- t-phase ZrO2 (space group P42/nmc) with 6.25 cation% Si, in-plane lattice fixed to the polar phase's (111) plane at -3% biaxial strain, most stable orientation of this phase, one Zr30Si2O64 special quasirandom structure: r2SCAN+rVV10 (remark: the tetragonal cell is distorted, and is tetragonal only on average) effective coordination number of Si 4.0, average bond distance of Si to its bonded neighbors 1.668 Å, effective coordination number of Zr 6.4, average bond distance of Zr to its bonded neighbors 2.133 Å, effective coordination number of O 3.0, average bond distance of O to its bonded neighbors 2.073 Å
- t-ZrO2:Si (P42/nmc, Si/total cations = 12.5%, dopants grouped on neighboring cation sites), Zr28Si4O64 cell at its equilibrium lattice parameters: r2SCAN+rVV10 (remark: the tetragonal cell is distorted, and is tetragonal only on average) effective coordination number of Si 4.6, average bond distance of Si to its bonded neighbors 1.713 Å, effective coordination number of Zr 6.6, average bond distance of Zr to its bonded neighbors 2.147 Å, effective coordination number of O 2.9, average bond distance of O to its bonded neighbors 2.040 Å